Computed values

formula & symmetry & system & functional & V/N [Å³/atom] \\
\hline
ordered Cd0.75Zn0.25Te0.5Se0.5 & Amm2 & -2.4% uniaxial strain along [001] & PET-OMAD-S+D3(BJ) (machine-learned potential) & 28 \\
Sn4PbTe5 & I4/mmm & - & r2SCAN & 33 \\